Simulation summary

* thallium metavanadate(010) [Pbcm], 16.4 Å thick: PBEsol valence band maximum below the vacuum level 6.92 eV
* Li2VO3(010) [Cc], 4.2 Å thick: PBE+U CBM depth below vacuum 2.44 eV
* wurtzite BP [P63mc], (10-10) surface, 11.0 Å film: LDA CBM depth below vacuum 4.72 eV
* In5GaP6 [P31m]: PBE volume per atom 25.4 Å³ per atom
* Al6PAs3Sb2 [P1], S_As center (site 3 of 3), 1 out of 6: SevenNet-0+D3(BJ) (machine-learned potential) substitution energy -0.75 eV
* alpha-gallium oxide(0001), 4.5 Å thick: rVV10 valence band maximum below the vacuum level 6.31 eV
* 9R-zinc sulfide(11-20), 5.6 Å thick: PBE CBM depth below vacuum 3.26 eV [experimental value: ZnS (cubic, F-43m): electron affinity = 3.9 eV (298 K)]
* SnBiSbTe4 [R3m], two-dimensional crystal, 2L: rev-vdW-DF2 (remark: doubtful) valence band maximum below the vacuum level 5.03 eV